Compound; Space group; System; Functional; Remark; Result
Mo4RhPt2Ni; Amm2; -; DFT-LDA; -; electronic density of states near the Fermi level (within about 0.2 eV) 1.030 states/eV per atom
WSb4; C2/c; -; DFT-LDA; -; electronic density of states near the Fermi level (within about 0.2 eV) 0.432 states/eV per atom
CrV2MoN4; P-3m1; (0001) plane strained biaxially by +2%, remaining dimensions unchanged; r²SCAN; -; "electronic density of states near the Fermi level (within about 0.2 eV) 0.379 states/eV per atom; energy relative to the unstrained structure 16.95 meV per atom; average in-plane normal stress (+ tensile, − compressive) 15.09 GPa"
VW2Si6; Immm; 8 GPa; rev-vdW-DF2; -; electronic density of states near the Fermi level (within about 0.2 eV) 0.293 states/eV per atom
Al5PAs4; R-3m; -; GGA-PBEsol; -; electronic density of states near the Fermi level (within about 0.2 eV) 0.354 states/eV per atom
Ni5In3; Cmmm; -1.6% (010) biaxial strain; GGA-PBEsol; -; "electronic density of states near the Fermi level (within about 0.2 eV) 0.581 states/eV per atom; energy relative to the unstrained structure 4.638 meV per atom; average in-plane normal stress (+ tensile, − compressive) -3.544 GPa"
Ag3Cu2NiIn2; R3m; at 15 GPa; GGA-PBEsol; -; electronic density of states near the Fermi level (within about 0.2 eV) 0.283 states/eV per atom
C15 TiCr2; -; +2.4% [111] uniaxial strain; TPSS; doubtful: the k-mesh, or the interpolation on it, may be too coarse; electronic density of states near the Fermi level (within about 0.2 eV) 0.559 states/eV per atom
La2LuNiAl3Ge2; Amm2; uniaxially strained by +3% along [010], zero transverse strain; MS-PBEl; -; electronic density of states near the Fermi level (within about 0.2 eV) 0.493 states/eV per atom
NiSi; C2/m; -; optB88-vdW; -; electronic density of states near the Fermi level (within about 0.2 eV) 0.321 states/eV per atom
Ba2RuFeSe6; Fm-3m; -; GGA-PBEsol; -; "electronic density of states near the Fermi level (within about 0.2 eV) 1.103 states/eV per atom; degree of spin polarisation around E_F -13.08 %; maximum local spin moment 2.825 μB"
bct In; -; -; HSE; -; "electronic density of states near the Fermi level (within about 0.2 eV) 0.358 states/eV per atom; mean Fermi speed 18.20 10⁵ m/s"
Cd2InVAs4; I-4; (001) plane strained biaxially by +1.5%, remaining dimensions unchanged; r²SCAN; -; "electronic density of states near the Fermi level (within about 0.2 eV) 0.094 states/eV per atom; energy relative to the unstrained structure 4.701 meV per atom; average in-plane normal stress (+ tensile, − compressive) 1.844 GPa"
δ-Pd2Al3; -; +1.12% shear, axes [0001] and [11-20]; r²SCAN; -; "electronic density of states near the Fermi level (within about 0.2 eV) 0.212 states/eV per atom; energy relative to the unstrained structure 0.435 meV per atom; shear stress σ_s 0.785 GPa"
ErAgTe2; P-421m; at 1 GPa; GGA-PBEsol; doubtful; electronic density of states near the Fermi level (within about 0.2 eV) 1.659 states/eV per atom
Sr2Ag2PSb; P-6m2; at 1 GPa; r²SCAN; -; electronic density of states near the Fermi level (within about 0.2 eV) 0.012 states/eV per atom